Relaxed structures from a DFT study of a Si dangling bond (backed by two Si and one O) near the interface of HfO2 on Si(001)

They can include metastable forms and reference structures, such as a clean host or a free molecule. Learned potentials proposed many of the starting structures, and made any amorphous part.

A reaction's end (ClH4Hf39O90Si104, net moment 1 μB), relaxed in r2SCAN under constraints:
238
Lattice="10.8885 0 0 0 10.8885 0 -0.3885 -0.5417 31.6355" pbc="T T T"
O 6.539 9.639 0.055
O 1.243 4.23 0.285
O 1.373 9.416 0.284
H 3.716 6.085 0.387
Si 7.667 8.433 0.43
Si 0.149 10.544 0.435
Si 5.49 10.835 0.528
Si 2.423 3.112 0.562
Si 10.871 5.216 0.637
Si 5.955 4.942 0.734
Si 7.551 3.164 0.808
Si 2.288 8.478 1.215
Si 1.24 1.382 1.712
Si 9.347 9.519 1.748
Si 4.015 4.148 1.924
Si 6.72 6.825 1.907
Si 6.621 1.393 1.988
Si 9.356 4.085 1.995
Si 4.04 9.688 2.031
Si 1.085 6.74 2.074
Si 8.075 0.011 3.205
Si 10.762 2.655 3.205
Si 2.557 0.139 3.263
Si 5.253 2.731 3.341
Si 2.631 5.473 3.31
Si 8.078 5.537 3.333
Si 5.325 8.157 3.28
Si 10.621 8.216 3.284
Si 9.4 1.352 4.611
Si 1.231 4.057 4.583
Si 6.662 4.132 4.624
Si 6.705 9.547 4.59
Si 1.183 9.585 4.578
Si 3.902 1.41 4.706
Si 3.938 6.85 4.668
Si 9.387 6.852 4.729
Si 5.314 0.005 5.948
Si 8.028 2.732 5.943
Si 10.728 0.015 5.987
Si 2.55 2.759 6.026
Si 10.784 5.444 5.962
Si 5.293 5.471 5.996
Si 2.545 8.212 5.954
Si 8.007 8.211 6.015
Si 1.192 1.376 7.344
Si 6.664 1.371 7.321
Si 9.393 4.092 7.3
Si 1.226 6.817 7.339
Si 6.652 6.837 7.344
Si 3.935 9.546 7.304
Si 3.932 4.114 7.366
Si 9.376 9.55 7.366
Si 2.576 0.013 8.649
Si 8.038 5.463 8.64
Si 8.005 0.017 8.705
Si 5.297 2.721 8.685
Si 10.726 2.74 8.679
Si 2.577 5.47 8.719
Si 5.267 8.177 8.674
Si 10.731 8.163 8.691
Si 3.906 1.356 10.034
Si 9.377 1.389 10.042
Si 6.681 4.116 9.997
Si 9.373 6.789 10.049
Si 1.233 9.535 10.012
Si 6.616 9.53 10.046
Si 1.197 4.084 10.058
Si 3.951 6.819 10.07
Si -0.117 0.023 11.349
Si 5.238 -0.004 11.398
Si 2.556 2.708 11.408
Si 8.03 2.781 11.364
Si 5.32 5.427 11.389
Si 10.735 5.441 11.423
Si 7.957 8.117 11.373
Si 2.574 8.183 11.388
Si 6.59 1.457 12.639
Si 9.368 9.522 12.593
Si 3.953 4.059 12.736
Si 1.258 6.793 12.742
Si 1.205 1.351 12.803
Si 9.379 4.086 12.808
Si 6.637 6.753 12.818
Si 3.893 9.514 12.805
Si 7.996 0.07 13.805
Si 10.696 8.168 13.955
Si 5.277 2.714 14.14
Si 2.661 5.433 14.103
Si 5.225 8.102 14.146
Si 2.548 -0.006 14.197
Si -0.118 2.747 14.177
Si 8.003 5.388 14.211
Si 6.69 9.614 15.143
Si 9.241 1.341 15.302
Si 9.48 6.782 15.406
Si 1.127 9.436 15.424
Si 1.325 4.109 15.522
Si 3.969 1.319 15.572
Si 6.603 4.034 15.612
Si 3.932 6.742 15.65
Si 8.114 8.349 16.412
Si 10.326 -0.278 16.534
Si 5.559 -0.008 16.743
Si 0.348 5.886 16.708
Si 1.988 7.639 16.657
Si 7.682 2.3 16.793
Si 2.919 2.976 16.895
Si 5.15 5.209 17.1
O 9.179 9.494 17.187
O 6.636 1.113 17.341
O 6.982 7.652 17.313
O 4.039 4.025 17.598
O 10.586 0.431 18.005
H 8.379 2.844 17.985
O 5.006 9.885 17.954
H 2.153 8.079 18.06
O -0.013 5.426 18.219
O 2.371 2.334 18.306
O 5.75 5.758 18.53
Hf 5.973 7.991 19.01
Hf 9.225 10.214 19.274
Hf 0.984 1.38 19.431
O 7.712 8.971 19.395
O 1.659 10.276 19.515
O 3.9 7.865 19.556
Hf 3.662 9.971 19.669
O 10.567 2.825 19.765
O 8.561 6.142 19.822
O 8.074 0.874 19.857
O 4.304 1.038 19.919
Hf 10.098 4.846 19.934
O 5.953 2.993 19.994
Hf 3.918 3.148 20.14
O 10.111 8.722 20.267
Hf 6.81 4.947 20.403
O 2.46 4.534 20.457
O 8.482 3.759 20.611
O 5.471 9.708 20.599
Hf 6.23 0.883 20.732
O 6.506 7.129 20.742
O 10.476 0.359 20.762
O 4.797 5.04 21.013
O 2.066 1.941 21.05
Hf 3.318 6.586 21.096
Hf 8.381 7.831 21.146
Hf 9.193 1.997 21.338
Hf 0.843 9.551 21.438
O 0.328 5.249 21.515
O 1.5 7.617 21.55
O 2.933 10.049 21.608
O 7.602 9.869 21.875
O 7.296 1.928 22.137
O 4.034 2.856 22.197
Hf 1.646 3.775 22.247
O 4.39 7.638 22.302
O 9.116 6.316 22.391
O -0.243 2.795 22.535
O 6.88 4.93 22.456
O 5.244 0.453 22.618
Hf 3.203 0.855 22.695
Hf 5.685 9.07 22.708
O 10.148 8.7 22.811
O 3.023 5.397 22.899
Hf 0.138 6.731 22.966
Hf 5.008 4.49 23.18
O 7.4 7.938 23.244
O 1.037 -0.31 23.252
O 9.187 0.746 23.38
O 2.024 2.216 23.65
Hf 8.603 9.724 23.692
Hf 0.191 1.439 24.048
Hf 6.782 1.463 24.04
O 0.846 5.004 24.022
Hf 7.806 5.981 23.987
O 6.016 3.226 24.349
O 1.616 7.687 24.314
O 6.639 10.33 24.427
O 3.29 -0.281 24.453
O 5.695 5.961 24.487
O 4.953 8.544 24.721
O 9.911 6.622 24.811
Hf 2.609 5.945 24.897
O 3.649 4.188 25.062
O 8.528 4.38 25.163
Hf 1.638 9.546 25.195
O 0.225 2.814 25.504
O 5.11 1.328 25.551
O 7.98 1.471 25.735
Hf 10.486 4.754 25.721
O 8.842 9.567 25.683
O 0.701 0.356 25.765
O 7.623 6.977 25.849
Hf 4.807 10.25 25.824
Hf 5.646 7.219 26.079
Hf 4.337 2.948 26.4
O 1.385 5.585 26.486
O 3.629 6.779 26.465
Hf 9.392 7.726 26.541
O 0.337 8.665 26.706
O 3.061 9.413 26.709
Hf 7.765 3.254 26.791
O 5.908 4.152 26.856
O 6.214 9.164 27.02
Hf 7.991 -0.153 27.27
Hf 0.442 1.777 27.322
O 2.457 2.624 27.314
O 9.745 3.331 27.315
O 9.891 5.943 27.48
O 4.477 0.29 27.902
O 9.806 0.431 27.851
O 7.106 1.69 27.993
Hf 2.254 6.567 28.046
O 6.043 6.719 28.132
O 8.88 8.837 28.202
O 1.413 0.158 28.518
O 3.635 5.211 28.619
O 4.693 2.906 28.715
O 7.81 4.314 28.686
Hf -0.097 9.66 28.67
Hf 3.083 9.861 28.655
Hf 5.826 4.84 28.834
Hf 10.033 4.566 28.989
O 1.646 8.371 28.959
O 6.955 -0.455 29.141
O 0.477 2.902 29.077
Hf 2.454 3.549 29.128
O 1.158 5.282 29.14
Hf 5.62 1.135 29.243
Hf 6.406 8.475 29.163
O 4.448 8.598 29.368
O 7.496 7.412 30.532
O 10.251 10.179 30.52
O 2.755 2.432 30.747
O 4.632 0.181 30.801
O 5.492 4.724 30.78
O 9.769 5.098 30.894
H 7.378 2.254 30.979
Cl 3.356 6.61 31.225

A reaction's end (ClH4Hf39O90Si104, net moment 1 μB), relaxed in r2SCAN:
238
Lattice="10.8885 0 0 0 10.8885 0 -0.3885 -0.5417 31.6355" pbc="T T T"
O 1.334 9.319 0.198
O 1.132 4.077 0.265
Si 7.625 8.383 0.39
Si 0.148 10.452 0.404
Si 5.375 10.73 0.43
Si 2.365 3.023 0.537
Si 10.858 5.165 0.635
Si 7.537 3.127 0.74
Si 5.957 4.914 0.701
H 3.543 5.184 0.683
Si 2.377 8.28 0.887
Si 1.21 1.287 1.695
Si 9.315 9.462 1.706
Si 3.927 4.184 1.823
Si 6.55 1.337 1.859
Si 6.684 6.787 1.892
Si 9.323 4.033 1.967
Si 1.114 6.71 2.006
Si 3.948 9.58 1.957
Si 8.012 -0.029 3.129
Si 2.538 0.055 3.229
Si 10.734 2.597 3.174
Si 5.273 8.117 3.243
Si 10.613 8.145 3.221
Si 5.233 2.675 3.276
Si 2.571 5.417 3.312
Si 8.045 5.483 3.308
Si 1.15 9.521 4.537
Si 6.662 9.507 4.542
Si 9.347 1.301 4.556
Si 3.878 1.36 4.646
Si 1.187 4.001 4.572
Si 6.621 4.076 4.581
Si 3.898 6.801 4.639
Si 9.371 6.807 4.679
Si 5.284 -0.035 5.92
Si 10.692 -0.037 5.94
Si 7.994 2.69 5.912
Si 10.748 5.398 5.948
Si 2.511 8.169 5.936
Si 2.529 2.705 5.994
Si 5.262 5.42 5.967
Si 7.98 8.171 5.97
Si 1.161 1.326 7.306
Si 6.634 1.331 7.295
Si 9.358 4.049 7.279
Si 3.902 4.066 7.34
Si 1.197 6.773 7.321
Si 6.627 6.796 7.306
Si 3.905 9.506 7.281
Si 9.347 9.506 7.334
Si 2.548 -0.025 8.633
Si 8.008 5.427 8.625
Si 7.983 -0.022 8.685
Si 5.274 2.687 8.671
Si 10.707 2.701 8.656
Si 2.553 5.427 8.705
Si 5.248 8.139 8.653
Si 10.707 8.13 8.676
Si 3.882 1.323 10.017
Si 9.358 1.353 10.023
Si 1.174 4.045 10.044
Si 6.656 4.083 9.987
Si 9.348 6.755 10.032
Si 1.21 9.5 9.999
Si 6.595 9.493 10.028
Si 3.931 6.784 10.052
Si -0.133 -0.006 11.344
Si 5.222 -0.034 11.386
Si 2.538 2.678 11.402
Si 8.015 2.752 11.354
Si 5.302 5.399 11.386
Si 10.717 5.41 11.412
Si 7.939 8.09 11.367
Si 2.559 8.154 11.379
Si 6.578 1.429 12.63
Si 9.351 9.495 12.589
Si 3.933 4.035 12.73
Si 1.238 6.77 12.732
Si 1.19 1.325 12.8
Si 9.362 4.06 12.801
Si 6.621 6.729 12.814
Si 3.88 9.488 12.797
Si 7.986 0.048 13.809
Si 10.685 8.148 13.961
Si 5.269 2.697 14.136
Si 2.644 5.416 14.1
Si 5.216 8.086 14.147
Si 2.54 -0.028 14.196
Si -0.129 2.728 14.174
Si 7.994 5.37 14.211
Si 6.684 9.595 15.15
Si 9.236 1.321 15.304
Si 9.469 6.764 15.414
Si 1.12 9.418 15.429
Si 1.311 4.092 15.519
Si 3.961 1.304 15.566
Si 6.594 4.021 15.609
Si 3.921 6.726 15.644
Si 8.112 8.34 16.429
Si 10.327 10.6 16.55
Si 5.552 -0.016 16.745
Si 0.339 5.866 16.719
Si 1.982 7.62 16.663
Si 7.679 2.291 16.793
Si 2.912 2.963 16.89
Si 5.143 5.203 17.102
O 9.181 9.483 17.191
O 6.632 1.106 17.332
O 6.973 7.645 17.316
O 4.029 4.019 17.571
O 10.588 0.426 18.011
H 8.38 2.838 17.981
O 4.999 9.884 17.95
H 2.156 8.053 18.067
O -0.01 5.416 18.23
O 2.353 2.323 18.287
O 5.736 5.755 18.527
Hf 5.972 7.999 19.024
Hf 9.23 10.223 19.295
O 7.719 8.976 19.387
Hf 0.993 1.393 19.452
O 1.668 10.287 19.524
O 3.905 7.88 19.564
Hf 3.671 9.99 19.688
O 10.573 2.836 19.77
O 8.574 6.147 19.828
O 8.087 0.894 19.856
O 4.323 1.054 19.911
O 5.971 3.008 20.002
Hf 10.112 4.856 19.966
Hf 3.938 3.163 20.186
O 10.117 8.734 20.288
Hf 6.827 4.954 20.421
O 2.48 4.552 20.473
O 8.5 3.773 20.64
O 5.49 9.719 20.598
Hf 6.246 0.892 20.739
O 6.516 7.129 20.734
O 10.486 0.371 20.771
O 4.815 5.052 21.035
O 2.087 1.963 21.057
Hf 3.338 6.607 21.124
Hf 8.386 7.843 21.156
Hf 9.21 2.005 21.361
O 0.352 5.275 21.535
Hf 0.859 9.571 21.461
O 1.524 7.64 21.566
O 2.952 10.064 21.617
O 7.632 9.889 21.862
O 7.307 1.937 22.144
O 4.054 2.873 22.224
Hf 1.667 3.806 22.275
O 4.421 7.664 22.312
O 9.145 6.346 22.398
O -0.224 2.823 22.541
O 6.902 4.959 22.467
O 5.251 0.466 22.615
Hf 3.205 0.867 22.722
Hf 5.704 9.107 22.727
O 10.188 8.733 22.837
O 3.045 5.425 22.924
Hf 0.168 6.761 22.99
O 1.071 -0.253 23.245
Hf 5.031 4.52 23.208
O 7.42 7.962 23.23
O 9.215 0.773 23.375
O 2.042 2.252 23.666
Hf 8.625 9.754 23.697
O 0.874 5.035 24.046
Hf 7.84 6.006 23.998
Hf 0.21 1.475 24.069
Hf 6.79 1.487 24.052
O 1.647 7.72 24.333
O 6.057 3.264 24.357
O 6.672 10.352 24.41
O 3.306 -0.256 24.462
O 5.722 5.994 24.501
O 4.966 8.589 24.731
O 9.94 6.649 24.822
Hf 2.635 5.982 24.94
O 3.679 4.22 25.092
O 8.559 4.416 25.183
Hf 1.662 9.574 25.238
O 5.115 1.359 25.537
O 0.259 2.853 25.522
O 8.001 1.496 25.733
O 8.874 9.606 25.682
O 0.721 0.391 25.773
Hf 10.524 4.794 25.751
O 7.652 7.034 25.824
Hf 4.802 10.287 25.855
Hf 5.676 7.262 26.078
Hf 4.352 2.969 26.431
O 1.417 5.654 26.527
O 3.664 6.832 26.487
Hf 9.413 7.758 26.551
O 0.345 8.707 26.713
O 3.068 9.497 26.744
Hf 7.793 3.275 26.798
O 5.931 4.156 26.873
O 6.269 9.217 27.003
Hf 8.007 -0.136 27.272
Hf 0.467 1.809 27.345
O 2.485 2.669 27.349
O 9.769 3.362 27.327
O 9.895 5.975 27.492
O 4.504 0.343 27.896
O 9.818 0.471 27.85
O 7.095 1.697 27.981
Hf 2.334 6.625 28.117
O 6.134 6.721 28.093
O 8.878 8.867 28.203
O 1.429 0.21 28.525
O 3.683 5.224 28.621
O 7.834 4.311 28.701
Hf -0.061 9.705 28.664
O 4.727 2.926 28.76
Hf 5.863 4.868 28.841
Hf 3.136 9.923 28.751
Hf 10.063 4.595 28.999
O 1.668 8.459 28.955
O 0.501 2.94 29.089
O 1.182 5.317 29.139
Hf 6.456 8.481 29.13
O 6.968 -0.434 29.171
Hf 2.48 3.584 29.166
O 4.487 8.54 29.163
Hf 5.643 1.152 29.255
O 7.502 7.363 30.505
O 10.233 10.19 30.51
O 4.461 -0.002 30.657
O 2.734 2.371 30.737
O 5.473 4.77 30.776
H 7.387 2.233 30.91
O 9.765 5.099 30.903
Cl 3.156 6.784 31.089
O 6.093 9.029 31.606

A reaction's end (ClH3Hf39O90Si104), relaxed in r2SCAN:
237
Lattice="10.8885 0 0 0 10.8885 0 -0.3885 -0.5417 31.6355" pbc="T T T"
O 1.357 9.325 0.19
O 1.196 4.163 0.286
Si 7.633 8.393 0.393
Si 0.174 10.464 0.404
Si 5.374 10.734 0.432
Si 2.408 3.083 0.545
Si 10.864 5.195 0.641
Si 5.849 4.957 0.713
Si 7.463 3.17 0.752
Si 2.365 8.267 0.905
Si 1.234 1.322 1.68
Si 9.326 9.48 1.704
Si 6.539 1.344 1.868
Si 9.307 4.04 1.937
Si 3.982 4.117 1.923
Si 6.681 6.798 1.887
Si 3.948 9.575 1.95
Si 1.084 6.737 2.038
Si 8.018 -0.014 3.125
Si 2.541 0.063 3.219
Si 10.728 2.612 3.152
Si 5.286 8.134 3.244
Si 10.595 8.168 3.247
Si 5.213 2.673 3.294
Si 2.588 5.442 3.285
Si 8.043 5.488 3.298
Si 1.193 4.019 4.545
Si 1.151 9.539 4.54
Si 6.671 9.521 4.544
Si 9.355 1.315 4.552
Si 6.626 4.076 4.581
Si 3.908 6.816 4.633
Si 3.875 1.348 4.661
Si 9.357 6.811 4.685
Si 5.29 -0.032 5.929
Si 10.695 -0.023 5.942
Si 8.002 2.7 5.913
Si 10.755 5.407 5.937
Si 2.516 8.18 5.932
Si 2.522 2.715 5.983
Si 5.267 5.428 5.963
Si 7.976 8.18 5.975
Si 1.16 1.342 7.307
Si 6.64 1.341 7.298
Si 3.901 4.073 7.332
Si 9.366 4.059 7.277
Si 1.199 6.784 7.316
Si 6.623 6.804 7.31
Si 3.908 9.511 7.284
Si 9.349 9.516 7.333
Si 2.549 -0.014 8.63
Si 8.011 5.436 8.623
Si 7.986 -0.014 8.688
Si 5.275 2.697 8.668
Si 10.707 2.712 8.66
Si 2.554 5.435 8.701
Si 5.247 8.146 8.658
Si 10.709 8.139 8.673
Si 3.884 1.332 10.016
Si 9.359 1.362 10.025
Si 1.177 4.056 10.044
Si 6.658 4.092 9.985
Si 9.351 6.764 10.031
Si 1.212 9.51 9.997
Si 6.597 9.501 10.03
Si 3.93 6.79 10.053
Si -0.132 0.001 11.344
Si 5.223 -0.026 11.387
Si 2.54 2.686 11.402
Si 8.015 2.76 11.355
Si 5.304 5.407 11.385
Si 10.718 5.419 11.413
Si 7.941 8.097 11.367
Si 2.558 8.162 11.378
Si 6.578 1.436 12.631
Si 9.353 9.503 12.59
Si 3.936 4.042 12.732
Si 1.238 6.778 12.733
Si 1.191 1.333 12.8
Si 9.363 4.068 12.801
Si 6.622 6.737 12.814
Si 3.88 9.495 12.797
Si 7.986 0.054 13.81
Si 10.686 8.156 13.962
Si 5.269 2.703 14.138
Si 2.645 5.423 14.101
Si 5.217 8.092 14.147
Si 2.541 -0.022 14.197
Si -0.129 2.734 14.174
Si 7.994 5.377 14.211
Si 6.684 9.601 15.151
Si 9.236 1.328 15.305
Si 9.469 6.771 15.415
Si 1.12 9.425 15.431
Si 1.312 4.098 15.519
Si 3.962 1.31 15.567
Si 6.595 4.027 15.611
Si 3.921 6.732 15.645
Si 8.111 8.346 16.43
Si 10.326 -0.283 16.552
Si 5.552 -0.01 16.748
Si 0.339 5.872 16.719
Si 1.982 7.626 16.664
Si 7.68 2.297 16.795
Si 2.912 2.968 16.892
Si 5.143 5.208 17.104
O 9.18 9.489 17.193
O 6.633 1.112 17.333
O 6.972 7.649 17.317
O 4.03 4.024 17.572
O 10.587 0.431 18.014
H 8.381 2.842 17.984
O 5.001 9.889 17.952
H 2.157 8.057 18.069
O -0.011 5.419 18.229
O 2.353 2.327 18.288
O 5.736 5.76 18.529
Hf 5.973 8.001 19.027
Hf 9.229 10.227 19.298
O 7.719 8.979 19.39
Hf 0.993 1.396 19.454
O 1.669 10.291 19.526
O 3.906 7.884 19.565
Hf 3.672 9.994 19.69
O 10.573 2.838 19.773
O 8.573 6.148 19.828
O 8.085 0.897 19.863
O 4.325 1.057 19.914
O 5.972 3.01 20.007
Hf 10.111 4.858 19.965
Hf 3.938 3.166 20.188
O 10.117 8.738 20.29
Hf 6.827 4.955 20.425
O 2.48 4.554 20.472
O 8.501 3.774 20.644
O 5.49 9.722 20.603
Hf 6.245 0.895 20.747
O 6.517 7.131 20.738
O 10.486 0.374 20.773
O 4.815 5.055 21.036
O 2.086 1.965 21.059
Hf 3.338 6.611 21.123
Hf 8.386 7.847 21.159
Hf 9.209 2.007 21.366
O 0.352 5.276 21.533
Hf 0.859 9.575 21.463
O 1.524 7.642 21.564
O 2.951 10.067 21.62
O 7.632 9.891 21.866
O 7.308 1.939 22.155
O 4.052 2.876 22.224
Hf 1.666 3.808 22.274
O 4.419 7.666 22.315
O 9.144 6.347 22.398
O -0.223 2.825 22.545
O 6.902 4.953 22.473
O 5.25 0.467 22.623
Hf 3.204 0.868 22.727
Hf 5.704 9.107 22.732
O 10.188 8.735 22.837
O 3.043 5.429 22.921
Hf 0.166 6.763 22.988
O 1.075 -0.25 23.248
Hf 5.027 4.523 23.208
O 7.422 7.962 23.233
O 9.218 0.773 23.38
O 2.043 2.255 23.668
Hf 8.626 9.755 23.702
O 0.874 5.038 24.044
Hf 7.842 6.006 24
Hf 0.211 1.477 24.072
Hf 6.79 1.486 24.064
O 1.645 7.728 24.328
O 6.029 3.255 24.367
O 6.675 10.352 24.414
O 3.308 -0.254 24.471
O 5.727 5.993 24.501
O 4.971 8.589 24.736
O 9.94 6.652 24.822
Hf 2.633 5.992 24.934
O 3.676 4.232 25.087
O 8.559 4.413 25.187
Hf 1.664 9.576 25.245
O 0.261 2.855 25.525
O 5.124 1.349 25.558
O 8.002 1.499 25.741
O 8.874 9.606 25.688
O 0.722 0.391 25.778
Hf 10.526 4.796 25.75
O 7.656 7.034 25.828
Hf 4.8 10.281 25.867
Hf 5.681 7.259 26.082
Hf 4.367 2.98 26.417
O 1.416 5.668 26.518
O 3.666 6.838 26.48
Hf 9.416 7.759 26.555
O 0.353 8.703 26.718
Hf 7.801 3.275 26.81
O 3.067 9.492 26.757
O 5.944 4.164 26.872
O 6.26 9.206 27.018
Hf 8.014 -0.139 27.285
Hf 0.474 1.811 27.348
O 2.493 2.669 27.337
O 9.778 3.363 27.333
O 9.893 5.975 27.49
O 4.511 0.327 27.912
O 9.825 0.474 27.856
O 7.107 1.696 27.995
Hf 2.339 6.638 28.107
O 6.131 6.722 28.099
O 8.893 8.874 28.206
O 1.437 0.21 28.533
O 3.685 5.232 28.607
O 4.733 2.927 28.744
O 7.837 4.312 28.712
Hf -0.056 9.704 28.669
Hf 5.865 4.868 28.847
Hf 3.138 9.922 28.768
Hf 10.073 4.6 29
O 1.667 8.453 28.972
O 0.512 2.94 29.096
Hf 2.488 3.596 29.147
O 1.184 5.321 29.114
Hf 6.426 8.478 29.147
O 6.962 -0.441 29.176
O 4.455 8.506 29.206
Hf 5.648 1.157 29.261
O 7.502 7.371 30.506
O 10.243 10.195 30.514
O 4.455 -0.001 30.659
O 2.771 2.428 30.745
O 5.438 4.785 30.773
H 7.294 2.277 30.913
O 9.783 5.119 30.9
Cl 3.091 6.593 31.187
O 6.095 9.037 31.607
